First-principles data

When monoclinic WSi2O6(11-1) surface [C2/c] (terminated by O over Si, from the bulk band edges) is calculated with r2SCAN+U, the IP is 7.0 eV.
When Ga migration by the vacancy mechanism in TiN [Fm-3m] (rock-salt, on Ti's site, paired with a vacancy of Ti) is calculated with DFT-r2SCAN (remark: The lowest form has the vacancy as far from the guest as the definition allows, so they may repel, and be kept together only by the definition), the migration barrier for 3D percolation is 3.76 eV and the highest TS energy among impurity hops is 1.50 eV.
We ran DFT-r2SCAN on a (10-10)-oriented surface of breithauptite (NiSb) [P63/mmc] (terminated by Sb over 2 Ni) and found that its E_surf is 0.9 J/m².
We ran r2SCAN+rVV10 on the (001) surface of Ge2SeS [P21/m] (ending in Ge over S) and found that its E_surf is 0.3 J/m².
When a Dy vacancy (V_Dy) in hexagonal Dy2O3 is calculated with DFT-HSE06 (remark: further charges may be stable; 4f levels left out), the (3−/1−) defect level above the top of the valence band is 1.52 eV and the (3−/1−) defect level below the bottom of the conduction band is 4.22 eV.
When orthorhombic BiMg2VO6(301) surface [Pnma] (terminated by half a plane of O over half a plane of O and Mg) is calculated with DFT-r2SCAN, the surface relaxation Δz of the outer O atoms (relative to the slab center, outward positive) is -0.34 Å.
We ran r2SCAN+rVV10 with HSE06 band edges on a N vacancy (V_N) in monoclinic C7H6Cl2N4 [P21/c] (position 4e, fractional coordinates 0.23, 0.74, 0.64, with the crystal's decomposition phases as atomic reservoirs) and found that its formation energy in the +1 charge state with the Fermi level at the valence band maximum is 0.21 eV, its formation energy in the 0 charge state with the Fermi level at the valence band maximum is 0.60 eV and its formation energy in the -1 charge state with the Fermi level at the valence band maximum is 3.69 eV.
We ran DFT-HSE06 on monoclinic RbCrO3Cl(001) surface [P21/c] (terminated by O over O, from the bulk band edges) and found that its IP is 8.5 eV.